## NH2/H-terminated AlN(10-10) (one NH2 on each surface Al, one H on each surface N), band of the N-H stretch of hydrogen-bonded NH bonded to three Al (one mode per cell) at the reacting site after the step N-H* + HfCl4 → N-HfCl3* + HCl, A_cell = 0.9 nm²
r2SCAN+rVV10 results
remark: not checked against measurements; noisy force constants; the product may have lower forms
infrared intensity (per cell, field normal to the surface): 32 km/mol

## fluorinated β-Ga2O3(010), with 11.6 F per nm², ligand transfer F* + TiCl4 → Cl* + TiFCl3, which hands Cl to a top Ga atom (originally bonded to 3 F and 2 O; already with 1 Cl in place of as many F), 1.37 nm² cell
r2SCAN+rVV10 results
remark: this method missed its lab check on barriers; a higher saddle may lie on the way; a lower path may exist; the ligand ends on another atom; the surface is metastable, as it has a lower form
overall barrier (largest rise from any state to a later one, desorption included): 0.89 eV

## inward diffusion of H at the Ir(111) surface, the most weakly bound atom of an adsorbed layer of 10.3 H atoms/nm² (6 per cell), with the others left on the surface, from its most stable site on the surface to that up to 2.15 Å deep, no tunneling
rev-vdW-DF2 + harmonic transition-state theory results
remark: not checked against measurements; a lower route may have been missed; the saddle leads to a state with another adatom moved
log10 of the rate constant in s⁻¹ (200 °C): -2.4
log10 of the rate constant in s⁻¹ (300 °C): 0.2
log10 of the rate constant in s⁻¹ (400 °C): 2.1

## (La, Al) co-substituted perovskite SrTiO3 (1 La on Sr sites and 1 Al on Ti sites per 4 formula units), lowest-energy arrangement considered, +2% biaxial epitaxial strain, (110) film, SG P1
r2SCAN+rVV10 results
remark: not checked against measurements; for one orientation of the dopants
effective coordination number of La: 10.9
largest displacement of La from its ideal site: 0.11 Å
mean bond length of Ti: 1.962 Å
shortest bond of Ti: 1.890 Å
effective coordination number of Ti: 5.9
largest displacement of Ti from its ideal site: 0.06 Å

## hydroxylated α-Al2O3(0001) surface (15.3 bridging OH nm⁻²), reaction O-H* + SiH3(NiPr2) → O-SiH3* + HNiPr2 (first ligand exchange), lateral cell area of 1.37 nm²
ωB97M-V//r2SCAN+rVV10 results
remark: not checked against measurements
adsorption energy before reaction (negative if bound): -0.74 eV
reaction energy (from the separated reactants to the separated products): -0.66 eV
reaction energy (from the separated reactants to the separated products, at the best site found): -0.86 eV
reaction energy (from the separated reactants to the adsorbed products, before desorption): -1.31 eV
desorption energy of the gaseous product: 0.65 eV

## InGaZnO4 (amorphous), O atom (bonded to 1 Ga and 2 Zn; to 2 Ga and 2 Zn without the defect; 1.91 Å from the defect) at an O vacancy (charge +2; the missing O was bonded to 1 In, 1 Ga and 2 Zn; nearest metals Zn at 1.9 Å, Ga at 2.1 Å, Zn at 2.5 Å, In at 3.0 Å and Ga at 3.1 Å)
r2SCAN meta-GGA results
remark: such values missed their lab check; a learned potential made the glass
quadrupole coupling C_Q of ¹⁷O: 5.56 MHz
field-gradient asymmetry η: 0.59

## hydroxylated m-HfO2(-111) with terminal and bridging OH coverages of 2.3 and 2.3 nm⁻², C atom (bonded to H and 2 C; one of 5 alike) of intact adsorbed PhSH, surface concentration Γ = 0.76 nm⁻²
r2SCAN ΔSCF on r2SCAN+rVV10 geometries results
remark: its lab check passed, but had no case like this
core-level C 1s binding energy (from the vacuum level of the adsorbate-free surface, calibrated to one measured line): 289.74 eV

## hexagonal Hf [P6_3/mmc, #194], solute Ru atoms
PBEsol on r2SCAN geometries results
remark: the same calculation in r2SCAN missed its lab check; this route is in doubt
equilibrium activation energy of diffusion as an interstitial, from its most stable site: 1.76 eV

## Mo(N(CH3)2)2(NH3) adsorbed on Mo/N-terminated β-Mo2N(001)
rev-vdW-DF2 results
net Bader charge on the adsorbate: -0.26 e
work function change on adsorption (one adsorbate per 1.08 nm²): -1.43 eV
highest harmonic wavenumber of the adsorbate: 3434 cm-1

## gas-phase reaction SeH(NHtBu) → SeH + NHtBu
PBE0-D3(BJ) results
Se-N distance to the leaving ligand in the reactant: 1.836 Å
total Wiberg-Mayer bond order to the leaving ligand: 0.98
relaxed force constant of the bond that breaks: 283 N/m
Bader charge on the leaving ligand in the reactant: -0.31 e
electronic dissociation energy to unrelaxed fragments: 249 kJ/mol

## isolated neutral He–Fe diatomic system, lowest potential curve found, separated-atom asymptote set to zero
scalar-relativistic Hartree-Fock results
remark: not checked against measurements
interaction energy (0.05 Å apart): 10381.4 eV
interaction energy (0.07 Å apart): 6559.4 eV
interaction energy (0.1 Å apart): 3876.1 eV
interaction energy (0.125 Å apart): 2731.6 eV
interaction energy (0.15 Å apart): 2021.4 eV
interaction energy (0.2 Å apart): 1202.7 eV

## wurtzite GaN with Ca on 16.7% of the cation sites and Ta on 8.33% of the cation sites, stress-free, one quasi-random Ga36Ca8Ta4N48 cell
GGA-PBEsol results
remark: not checked against measurements
longitudinal sound speed along c at open circuit: 6.49 km/s

## amorphous In-Ga oxide (In:Ga = 1:1), In atom (bonded to 5 O; 2.60 Å from the defect) at interstitial H (charge -1; as a hydroxyl; nearest metals Ga at 2.6 Å, In at 2.6 Å, In at 2.6 Å, In at 2.7 Å and In at 3.2 Å)
r2SCAN meta-GGA results
remark: such values missed their lab check, which had only other elements; a learned potential made the glass; it may ionize in a larger cell; metals trap two of the electrons, and in HSE06 such forms are almost never as stable as charge +1
quadrupole coupling C_Q of ¹¹⁵In: -225 MHz
field-gradient asymmetry η: 0.84

## CH2NH adsorbed on IrAl(110) exposing both Al and Ir atoms
detailed balance with unit sticking on r2SCAN+rVV10//rev-vdW-DF2 results
remark: the same calculation in rev-vdW-DF2 missed its lab check on binding energies
log10 of the desorption rate constant in s⁻¹ (200 °C): -1.1
log10 of the desorption rate constant in s⁻¹ (300 °C): 2.3
log10 of the desorption rate constant in s⁻¹ (400 °C): 4.6

## one Ar atom on free-standing pristine monolayer InSe, at the transition state for passing through
r2SCAN+rVV10 results
harmonic wavenumber of the guest with the sheet held still (highest mode): 299 cm-1
harmonic wavenumber of the guest with the sheet held still (2nd highest mode): 297 cm-1
imaginary wavenumber along the path with the sheet held still: 101 cm-1

## atomic Cl adsorbed on bare 4H-SiC(11-20), at an adsorbate coverage of 0.93 per square nanometre
HSE06-D3//r2SCAN+rVV10 results
remark: the same calculation in r2SCAN+rVV10 missed its lab check
adsorption energy (negative if bound): -3.52 eV
adsorption energy (against half a free Cl2 molecule): -2.20 eV